DFT results

HSE06 predicts that the (100) surface of LaRu2Ge2 (I4/mmm) (4.3 Å film) has an electron work function of 4.2 eV. r2SCAN+D3(BJ)-ATM gives a Ga substitutional on Al in Ti₇Al (Fm3̄m) (1/4 substitution) an average DOS within approximately ±0.4 eV of the Fermi level of 1.357 states/eV per atom. PBEsol gives InAl3P2As2 (Cm) a polycrystalline shear modulus in the Voigt-Reuss-Hill approximation of 38.79 GPa, a VRH-averaged elastic modulus E of 99.13 GPa, a VRH Poisson's ratio of 0.278, an estimated Vickers hardness (empirical correlation) of 5.857 GPa, an aggregate compressional wave velocity V_P of 5.831 km/s and a v_t (polycrystal) of 3.234 km/s. MS1 gives a Rh substitutional on Sn in strontium tin oxide (SrSnO₃) (Imma) (25% Rh doping) a net spin magnetic moment per cell of 1 μB and a largest local spin magnetic moment μ_spin of 0.660 μB. HSE06 predicts that a slab model of the (001) surface of Hf₂PtAu (≈13-Å-thick layer, indices in the ordered crystal's lattice basis) has an average DOS within approximately ±0.2 eV of the Fermi level of 0.369 states/eV per atom. HSE06 predicts that a Se substitutional on Cl in BaO₆Cl₂ (Fdd2) (1/8 substitution) has a unit-cell edge length a of 11.99 angstrom, a lattice parameter b of 13.43 angstrom, a lattice constant c of 7.862 angstrom, an average bond length at the dopant site (3 nearest neighbors) of 1.644 angstrom and a per-atom volume change ΔV/V_0 of 1.437 %. r2SCAN gives the (100) surface of CaAu₂GaAl (P4/nmm) (film thickness 4.3 Å) a surface energy σ of 0.9 J/m2. r2SCAN+SOC predicts that YCu₂Ga₂ (P4/nmm) has an average DOS within approximately ±0.4 eV of the Fermi level of 0.432 states/eV per atom. r2SCAN+rVV10 predicts that a neutral Cr vacancy in FrK₂CrO₄ (I4̄2m) (calculated in a cell of 32 atoms) has a net spin magnetic moment per cell of 2 μB and a largest local spin magnetic moment μ_spin of 0.380 μB. PBEsol gives an Er substitutional on In (11-fold site) in Ni₂In₃ (P3̄m1) (1/18 substitution) an average DOS within approximately ±0.4 eV of the Fermi level of 0.521 states/eV per atom, a spin polarisation of the electronic states near the Fermi level of -28.61 %, a net spin magnetic moment per cell of 2.678 μB and a largest local spin magnetic moment μ_spin of 2.591 μB. HSE06 predicts that the (010) surface of ordered Mg₀.₅Cd₀.₅S₀.₅Se₀.₅ (Pm) (film thickness 6.2 Å) has a calculated minimum direct band gap of 3.188 eV. r2SCAN gives a N substitutional on O (next to 4 Gd) in gadolinium titanate (Gd₂Ti₂O₇) (Fd3̄m) (1/28 substitution) (remark: doubtful) a net spin magnetic moment per cell of 55 μB and a largest local spin magnetic moment μ_spin of 6.894 μB.